Formula	Symmetry	System	Method	Result	experiment
NbWS3Se	P3m1	-	r²SCAN+D3(BJ)	theoretical density 6.480 g/cm³; average nearest-neighbor distance 2.457 angstrom; a-axis length 3.275 angstrom; cell parameter along the c axis 12.47 angstrom; average nearest-neighbor distance at the 6-coordinate Nb site 2.508 angstrom	-
La1 Sc2 Si3	P4/mmm	-	r2SCAN	theoretical density 4.317 g/cm³; average nearest-neighbor distance 2.747 angstrom; a-axis length 3.622 angstrom; cell parameter along the c axis 9.178 angstrom; average distance from the Si site to its first coordination shell 3.143 angstrom	-
Ag1 In2 Ir1	Pmmm	-	r2SCAN	theoretical density 12.06 g/cm³; average nearest-neighbor distance 2.864 angstrom; a-axis length 3.078 angstrom; cell length b 3.721 angstrom; cell parameter along the c axis 6.370 angstrom; average nearest-neighbor distance at the 14-coordinate Ag site 3.114 angstrom	-
Hg1 Ni1	Pm-3m	(001) in-plane biaxial strain of -1.5%	r2SCAN	theoretical density 14.33 g/cm³; average nearest-neighbor distance 2.693 angstrom; minimum distance from Hg to its nearest neighbors 2.693 angstrom; longest Hg bond length in the first coordination shell 2.693 angstrom; out-of-plane strain ε_⊥ for the (001) orientation 2.894 %	unstrained Hg1 Ni1 (AuCu (L1_0) type, P4/mmm): density 15.4 g/cm³ (X-ray density, X-ray diffraction)
Al1 As4 In3	Pmm2	-	r2SCAN	theoretical density 5.173 g/cm³; average nearest-neighbor distance 2.550 angstrom; a-axis length 4.237 angstrom; cell length b 8.487 angstrom; cell parameter along the c axis 5.991 angstrom; average nearest-neighbor distance at the 4-coordinate Al site 2.483 angstrom	-
Au2 Ca1 Te2	P-3m1	-	r²SCAN+D3(BJ)	theoretical density 8.186 g/cm³; average nearest-neighbor distance 2.789 angstrom; a-axis length 4.610 angstrom; cell parameter along the c axis 7.595 angstrom; average nearest-neighbor distance at the 12-coordinate Ca site 3.302 angstrom	-
C2 Ge1 Zr1	P3m1	-	r2SCAN	theoretical density 5.437 g/cm³; average nearest-neighbor distance 2.036 angstrom; a-axis length 3.462 angstrom; cell parameter along the c axis 5.529 angstrom; average nearest-neighbor distance at the 4-coordinate Ge site 2.053 angstrom	-
Al2 As2 In2 P1 Sb1	Pm	-	HSE06	theoretical density 4.623 g/cm³; average nearest-neighbor distance 2.508 angstrom; a-axis length 5.951 angstrom; cell length b 4.220 angstrom; cell parameter along the c axis 8.383 angstrom; conventional unit cell angle β 90.02 °	-
Au1 Cu2 Li1	P4/mmm	-	r2SCAN	theoretical density 10.55 g/cm³; average nearest-neighbor distance 2.596 angstrom; a-axis length 3.672 angstrom; cell parameter along the c axis 3.865 angstrom; average nearest-neighbor distance at the 12-coordinate Li site 2.643 angstrom	-
Bi1 Br1 S1 Te1 Zn4	I-4m2	-	r2SCAN	theoretical density 6.319 g/cm³; average nearest-neighbor distance 2.621 angstrom; a-axis length 5.284 angstrom; cell parameter along the c axis 13.37 angstrom; average nearest-neighbor distance at the 6-coordinate Zn site 2.809 angstrom	-
Nowotny–Juza LiZnAs	-	-	r2SCAN	theoretical density 4.748 g/cm³; average nearest-neighbor distance 2.557 angstrom; a-axis length 5.906 angstrom; mean interatomic distance between zinc and its 4 nearest neighbouring atoms 2.557 angstrom	density 4.58 g/cm³ (zincblende), a = 5.924 Å (fluorite)
Si1 W2	P-3m1	-	r2SCAN	theoretical density 14.80 g/cm³; average nearest-neighbor distance 2.665 angstrom; a-axis length 4.347 angstrom; cell parameter along the c axis 2.713 angstrom; average nearest-neighbor distance at the 14-coordinate Si site 2.857 angstrom	-
HfTaNb4N6	P-6m2	-	r2SCAN	theoretical density 10.46 g/cm³; average nearest-neighbor distance 2.208 angstrom; a-axis length 2.989 angstrom; cell parameter along the c axis 16.73 angstrom; average nearest-neighbor distance at the 6-coordinate Hf site 2.246 angstrom	-
Au1 Ca1 Sb1 Sr1	F-43m	-	HSE06	theoretical density 6.453 g/cm³; average nearest-neighbor distance 3.341 angstrom; a-axis length 7.717 angstrom; average nearest-neighbor distance at the 8-coordinate Sb site 3.341 angstrom	-
Hg1 Pb3 S4	P-43m	-	r2SCAN	theoretical density 5.938 g/cm³; average nearest-neighbor distance 2.693 angstrom; a-axis length 6.429 angstrom; mean interatomic distance between mercury and its 4 nearest neighbouring atoms 2.598 angstrom; mean interatomic distance between lead and its 4 nearest neighbouring atoms 2.851 angstrom	-
Ni1 O4 S2 Ta2	Cm	-	r2SCAN	theoretical density 7.047 g/cm³; average nearest-neighbor distance 2.043 angstrom; a-axis length 8.320 angstrom; cell length b 6.621 angstrom; cell parameter along the c axis 9.392 angstrom; conventional unit cell angle β 91.44 °	-
L12 Pt3In	-	under uniaxial strain of +1.2% in the [001] direction	r2SCAN	theoretical density 17.92 g/cm³; average nearest-neighbor distance 2.826 angstrom; minimum distance from In to its nearest neighbors 2.826 angstrom; longest In bond length in the first coordination shell 2.849 angstrom; mean transverse normal strain -0.440 %	unstrained Pt3In (yixunite, Pm-3m): density 18.33 g/cm³ (given as specific gravity)
Zn4RhCu	I4/mmm	-	PBEsol	theoretical density 7.434 g/cm³; average nearest-neighbor distance 2.504 angstrom; a-axis length 6.022 angstrom; cell parameter along the c axis 5.272 angstrom; average nearest-neighbor distance at the 15-coordinate Zn site 3.156 angstrom	-
C4 Nb3 Zr1	Pm-3m	-	PBEsol	theoretical density 7.616 g/cm³; average nearest-neighbor distance 2.250 angstrom; a-axis length 4.500 angstrom; average nearest-neighbor distance at the 6-coordinate Nb site 2.250 angstrom	-
Cu3 Ti4 W1	P4/mmm	-	r2SCAN	theoretical density 7.928 g/cm³; average nearest-neighbor distance 2.674 angstrom; a-axis length 3.130 angstrom; cell parameter along the c axis 12.10 angstrom; average nearest-neighbor distance at the 14-coordinate Cu site 2.856 angstrom	-
Al3 In3 N1 P5	P3m1	-	r2SCAN	theoretical density 3.874 g/cm³; average nearest-neighbor distance 2.311 angstrom; a-axis length 3.916 angstrom; cell parameter along the c axis 19.18 angstrom; average nearest-neighbor distance at the 4-coordinate N site 2.221 angstrom	-
TiSnS4	I-4	-	r2SCAN	theoretical density 3.018 g/cm³; average nearest-neighbor distance 2.296 angstrom; a-axis length 5.654 angstrom; cell parameter along the c axis 10.15 angstrom; average nearest-neighbor distance at the 4-coordinate Ti site 2.273 angstrom	-
MgCdSe2	P1	-	r2SCAN	theoretical density 4.564 g/cm³; average nearest-neighbor distance 2.591 angstrom; a-axis length 4.097 angstrom; cell length b 6.614 angstrom; cell parameter along the c axis 8.144 angstrom; mean interatomic distance between selenium and its 4 nearest neighbouring atoms 2.629 angstrom	-
BaSrMgAs2	Cm	-	r2SCAN	theoretical density 4.290 g/cm³; average nearest-neighbor distance 2.888 angstrom; a-axis length 17.11 angstrom; cell length b 4.524 angstrom; cell parameter along the c axis 7.985 angstrom; conventional unit cell angle β 90.60 °	-
Al2VAsO8	F-43m	-	HSE06	theoretical density 4.011 g/cm³; average nearest-neighbor distance 1.701 angstrom; a-axis length 7.988 angstrom; mean interatomic distance between vanadium and its 4 nearest neighbouring atoms 1.693 angstrom; mean interatomic distance between arsenic and its 4 nearest neighbouring atoms 1.679 angstrom	-
BePbSn2Te4	P2/m	-	r2SCAN	theoretical density 6.666 g/cm³; average nearest-neighbor distance 2.918 angstrom; a-axis length 7.460 angstrom; cell length b 4.437 angstrom; cell parameter along the c axis 7.656 angstrom; conventional unit cell angle β 108.6 °	-
Cu1 In1 Ni1	Amm2	-	r2SCAN	theoretical density 8.204 g/cm³; average nearest-neighbor distance 2.498 angstrom; a-axis length 4.205 angstrom; cell length b 5.224 angstrom; cell parameter along the c axis 8.739 angstrom; average distance from the In site to its first coordination shell 2.627 angstrom	-
Au4 Cs3 Na1	Pm-3m	-	HSE06	theoretical density 5.355 g/cm³; average nearest-neighbor distance 3.606 angstrom; a-axis length 7.212 angstrom; average nearest-neighbor distance at the 6-coordinate Na site 3.606 angstrom	-
In1 Pt2 Y2	Immm	-	r2SCAN	theoretical density 10.32 g/cm³; average nearest-neighbor distance 2.788 angstrom; a-axis length 4.553 angstrom; cell length b 5.820 angstrom; cell parameter along the c axis 8.290 angstrom; average nearest-neighbor distance at the 10-coordinate Pt site 2.972 angstrom	-
Cu1 F2 Na1	R-3m	-	HSE06	theoretical density 3.436 g/cm³; average nearest-neighbor distance 1.941 angstrom; a-axis length 3.384 angstrom; cell parameter along the c axis 18.20 angstrom; average nearest-neighbor distance at the 6-coordinate Na site 2.299 angstrom	-
Nb1 Pd8 Ti3	Immm	-	r2SCAN	theoretical density 9.772 g/cm³; average nearest-neighbor distance 2.680 angstrom; a-axis length 4.654 angstrom; cell length b 8.552 angstrom; cell parameter along the c axis 9.290 angstrom; mean interatomic distance between niobium and its 10 nearest neighbouring atoms 2.743 angstrom	-
Be2 Mg1 S3	Cc	-	r2SCAN	theoretical density 2.272 g/cm³; average nearest-neighbor distance 2.160 angstrom; a-axis length 6.265 angstrom; cell length b 10.98 angstrom; cell parameter along the c axis 6.204 angstrom; conventional unit cell angle β 108.3 °	-